Calculated properties

crystal; system; theory; remark; average energy of the resonant Y d level in the conduction band (VBM = 0) [eV]; energy above the valence band edge of the bottom of the conduction-band Y d level [eV]; upper edge of the yttrium d resonance in the conduction band with respect to the valence-band maximum [eV]; degree of filling of the Y d-derived band lying in the conduction band [%]; proportion of the yttrium d level in the conduction band residing on yttrium [%]
InAs (F-43m) with Y on 1.56% of the In sites (2.8×10²⁰ cm⁻³); periodic array of neutral dopants, at the undoped r2SCAN+rVV10 lattice, no spin-orbit coupling; TASK on r²SCAN geometries; not checked against measurements; 2.72; 2.60; 2.88; 0.0; 36